First-principles data

Crystal, Space group, Method, E_form [eV atom⁻¹]
CaO5Te2, C2/c, MS1, -1.7
HfMnO9Pb3Ti, P3m1, DFT (r2SCAN), -2.4
Nb2MoWS10, P-4m2, DFT (r2SCAN), -0.6
MgMnO6Sn2, R3, DFT (PBEsol), -1.8
InScSi2, P-3m1, hybrid DFT (HSE06), -0.2
CGe3Si2Ta2, Cmm2, PET-MAD-S 1.6 (machine-learned potential), 0.3
AgIrS2, P-3m1, TM, -0.2
C5MoNb3V, Cm, PET-OMat-S (machine-learned potential), -0.4